Computed values

compound	space group	case	functional	remark	average nearest-neighbor distance ⟨d_NN⟩ [Å]	z_max − z_min of the slab's atomic positions [Å]	smallest interatomic separation [Å]
beta-Na₂ThF₆(101̄0) surface	-	20.7 Å film	HSE06	-	2.277	19.19	2.203
Mn2Pd6Ag	C2/m	(100) surface, 16.4 Å film	r²SCAN	not the ground state	2.693	15.02	2.625